First-principles data

Compound & Space group & Case & Theory & Remark & Result \\
\hline
CH₃C(C)O(ads) → CH₃CO(ads) + C(ads) on Pt(111) & - & - & optB88-vdW//rev-vdW-DF2 & not checked against measurements & reaction energy (each species adsorbed separately) 0.07 eV \\
Ga interstitial in a-Y₂O₃ & - & charge state q = +3, electron chemical potential at midgap, average over the cells' most stable sites & r2SCAN meta-GGA & not checked against measurements; a learned potential made the glass & solution energy (against bulk Ga) -0.97 eV; solution energy (against a free Ga atom) -3.81 eV \\
bare Al(111) surface & - & ordered monolayer of the carboxylic acid C7HF5O2 (R-COOH → RCOO* + ½ H2, R = pentafluorophenyl) & BEEF-vdW on rev-vdW-DF2 geometries & this kind of calculation missed its lab check & packing density with the lowest energy per molecule (out of 2.9, 3.63 and 4.15) 3.63 molecules/nm² \\
GaN (gallium(III) nitride) & - & Na interstitial defect, charge state +1, free-carrier scattering neglected, defect concentration 1 × 10²⁰ cm⁻³, T = 300 K, RTA & r²SCAN + T-matrix and Boltzmann transport & this method missed its lab check on dopants that give free carriers; the defect's scattering is probably a little low & phonon frequency (below which 50% of the heat is carried) 2.2 THz; phonon mean free path (below which 50% of the heat is carried) 980 nm \\
amorphous Al2O3 on amorphous InGaZnO4 & - & Ga atom (bonded to 4 O at 1.77 to 1.94 Å; 2.7 Å from the defect's centre; 0.5 Å into the amorphous InGaZnO4 from the interface) at an O vacancy (charge +2; 0.2 Å into the amorphous InGaZnO4 from the interface) in a stack & PBEsol ΔSCF on HSE06 geometries & atoms' shifts narrowly missed their lab check; one small model of the interface; includes a wider rearrangement of the stack; not converged with the cell's size & core-level Ga 2p binding-energy shift (relative to the mean line inside the amorphous InGaZnO4 without the defect) 0.72 eV; initial-state part of the Ga 2p shift (relative to the mean line inside the amorphous InGaZnO4 without the defect) 0.57 eV \\
gaseous SO3 & - & name: sulfur trioxide & B2GP-PLYP-D3(BJ)//ωB97X-D3(BJ) & this method's vertical and adiabatic electronic energies are in an impossible order, so at least one is poor & vertical ionization energy 12.80 eV \\
ZnO (zinc(II) oxide) & - & substitutional Ag on the Zn site, [defect] = 1×10²⁰ cm⁻³, q = -1, ignoring scattering from mobile carriers & HSE06 (partly with r²SCAN force constants) + T-matrix and Boltzmann transport & the same calculation in r2SCAN missed its lab check on dopants that give free carriers & mean phonon-defect scattering rate from the mass change alone (1.5 THz) 0.47 ns⁻¹; mean phonon-defect scattering rate from the mass change alone (2 THz) 2.1 ns⁻¹; mean phonon-defect scattering rate from the mass change alone (3 THz) 22 ns⁻¹; mean phonon-defect scattering rate from the mass change alone (4 THz) 15 ns⁻¹ \\
CN adlayer on the Al-terminated NiAl (100) facet & - & supercell area of 1.0 nm² & rev-vdW-DF2 & not checked against measurements; the surface itself rearranges; at best metastable in rev-vdW-DF2 & mean formation energy per adsorbate (10.0 per nm², against CH4(g), NH3(g) and H2(g)) 2.36 eV; mean formation energy per adsorbate (12.1 per nm², against CH4(g), NH3(g) and H2(g)) 2.69 eV \\
Si(100)-(2×1), with one OH and one H on each dimer, and every OH on the same side of the row & - & C atom (in a molecule with no bond to the surface; bonded to O and 2 C) of intact adsorbed acetone, coverage 0.85 per nm² & HSE06 ΔSCF on r²SCAN+rVV10 geometries & not checked against measurements; the surface is metastable, as it has a lower form; at best metastable, as a reacted form is lower; less sure, as electrons probably drifted into a level that the hole pulls down; a charge-transfer final state, so the main line may lie higher & core-level C 1s binding-energy shift (relative to C bonded to O and 2 C in gaseous acetone) -1.55 eV \\
TaN (tantalum mononitride) & P6̄2m & Ar interstitial defect, lowest-energy site, Ar coordinated by 4 Ta and 6 N & r2SCAN meta-GGA & rough, from a coarse k-mesh & relaxation volume 16.9 Å³ \\
Ruddlesden-Popper phase Sr₄Ti₃O₁₀ with 4 Pb substituted for Sr in a cell of 2 formula units & - & lowest-energy ordering found, zero-stress cell, space group P1, in-plane axes of the ideal RP cell labeled a ≤ b, single domain at 0 K under fixed strain & DFT (PBEsol) & the same calculation in r2SCAN+rVV10 missed its lab check; the cell is polar, so this may be a frozen ferroelectric's response & mean static permittivity 117; static permittivity along a 160; static permittivity along b 42.2; static permittivity along c 148 \\
PtAl₂ (platinum dialuminide) & Fm3̄m & vacancy-mediated Al self-diffusion, diffusion of a constituent element & r2SCAN meta-GGA & not checked against measurements; activation energies built on it missed their lab check & migration barrier (in all three dimensions) 1.04 eV \\
a-InZnO (In:Zn = 1:5) & - & Zn atom (bonded to 4 O at 1.95 to 2.00 Å), non-defective cell, melt-quench realization 5 & r2SCAN meta-GGA & such values missed their lab check; a learned potential made the glass & quadrupole coupling C_Q of ⁶⁷Zn 15.2 MHz; field-gradient asymmetry η 0.46 \\
(0001) LaF₃ & - & ligand transfer F* + SiFCl3 → Cl* + SiF2Cl2, which hands Cl to a top La atom (originally bonded to 9 F), 1.33 nm² supercell & transition-state theory on rev-vdW-DF2//r²SCAN+rVV10 & r2SCAN+rVV10 missed its lab check on barriers; a lower path may exist; other bonds change too & log10 of the rate of crossing the barrier in s⁻¹ (from the gas at 1 Torr, per free site, 150 °C) 1.2; log10 of the rate of crossing the barrier in s⁻¹ (from the gas at 1 Torr, per free site, 250 °C) 1.1; log10 of the rate of crossing the barrier in s⁻¹ (from the gas at 1 Torr, per free site, 350 °C) 1.0; log10 of the rate constant of crossing the barrier in s⁻¹ (from the adsorbed state, 150 °C) 8.0; log10 of the rate constant of crossing the barrier in s⁻¹ (from the adsorbed state, 250 °C) 8.9; log10 of the rate constant of crossing the barrier in s⁻¹ (from the adsorbed state, 350 °C) 9.5 \\
amorphous In-Ga-Zn oxide (In:Ga:Zn = 3:1:1) & - & In atom (bonded to 6 O; 3.57 Å from the defect) at an O vacancy (charge 0; the missing O was bonded to 1 In and 2 Ga; nearest metals In at 1.4 Å, Ga at 1.8 Å, Ga at 2.3 Å, In at 3.5 Å and In at 3.5 Å) & HSE06 on r²SCAN geometries & such values missed their lab check, which had only other elements; a learned potential made the glass; it may ionize in a larger cell & quadrupole coupling C_Q of ¹¹⁵In 180 MHz \\
bare Ge(100) slab with p(2×2) dimer buckling & - & C atom (bonded to 2 H, C and Ga; C-C 1.52 Å, C-Ga 2.07 Å) of intact adsorbed GaEt3, areal coverage of 0.78 per square nanometer & PBEsol ΔSCF on r²SCAN+rVV10 geometries & not checked against measurements; at best metastable, as a reacted form is lower & core-level C 1s binding-energy shift (relative to C bonded to 2 H, C and Ga in gaseous GaEt3) -1.36 eV \\